Calculated properties

| crystal | space group | theory | result |
|---|---|---|---|
| LiMgCr6GaC3 | P312, no. 149 | r2SCAN meta-GGA | calculated density 4.88 g/cc; E_compound − E_competing phases 131 meV/atom; atomisation energy per atom 4.10 eV atom⁻¹; total DOS at the Fermi energy 0.14 per eV per atom |
| La2PdAg2Bi4 | Cmcm, no. 63 | r2SCAN+rVV10 | calculated density 10.03 g/cc; E_compound − E_competing phases 25 meV/atom; atomisation energy per atom 3.93 eV atom⁻¹; total DOS at the Fermi energy 0.44 per eV per atom |
| CuPd2F6 | P-1, no. 2 | r2SCAN meta-GGA | calculated density 5.47 g/cc; E_compound − E_competing phases 22 meV/atom; atomisation energy per atom 3.46 eV atom⁻¹ |
| LaZrO2 | P3, no. 143 | r2SCAN meta-GGA | calculated density 6.48 g/cc; E_compound − E_competing phases 93 meV/atom; atomisation energy per atom 6.78 eV atom⁻¹; total DOS at the Fermi energy 0.14 per eV per atom |
| CrNi2Ga2 | Pmma, no. 51 | r2SCAN meta-GGA | calculated density 7.61 g/cc; E_compound − E_competing phases 93 meV/atom; atomisation energy per atom 3.92 eV atom⁻¹; total DOS at the Fermi energy 0.55 per eV per atom |
| NiPtGeO5 | P21/c, no. 14 | r2SCAN+U | calculated density 8.43 g/cc; E_compound − E_competing phases 68 meV/atom |
| InMoO3 | R32 | r2SCAN+U | calculated density 6.91 g/cc |
| NaCdAs | P63mc, no. 186 | r2SCAN meta-GGA | calculated density 5.26 g/cc; E_compound − E_competing phases 22 meV/atom; atomisation energy per atom 2.16 eV atom⁻¹ |